DFT results

According to r2SCAN meta-GGA, interstitial oxygen near the interface between amorphous HfO₂ and the underlying amorphous InGa₃Zn₂O₈ (interface 2, 0.1 Å into a-HfO₂, charge +2: bonded to 1 In + 2 O, charge -2: bonded to 2 Ga + 1 In + 1 Zn) (remark: one site in one model; the glass itself may hold the carrier; the defect moves or rebonds away from this site; the same calculation in HSE06 missed its lab check) has a transition level above valence band of amorphous InGa3Zn2O8 (0/-2) of 1.33 eV.